Within r²SCAN+U, ZnNi2SbO6 (R3, no. 146) is found to have a magnetisation μ0M of 0.34 T and a spin polarisation at the Fermi level of 100 %.

Within DFT-r2SCAN, HoCoSi2 (Cmcm, no. 63) (remark: metallic, and in good metals electrons carry most of the heat) is found to have a K/G of 2.08, a vl of 5.53 km/s, a transverse speed of sound of 2.99 km/s, an average sound velocity of 3.34 km/s, a ΘD of 395 K and a minimum lattice thermal conductivity κ_min of 1.0 W/(m K).